First-principles data

## methylated amorphous SiO2 with 2.8 Si-CH3/nm² and 1.4 OH/nm² (model of SiOCH), bis(2,4-dimethylpentadienyl)ruthenium adsorbed on a full inhibitor layer of acetic acid (bound by AcOH + OH* → C2H3O2* + H2O; 0.7 per nm²), simulation cell cross-section 1.45 nm²
optB88-vdW//r2SCAN+rVV10 results
remark: not checked against measurements; one patch of a glass that a learned potential made; the slab may have a lower form
energy change on adsorption of the intact molecule (negative if bound): -0.84 eV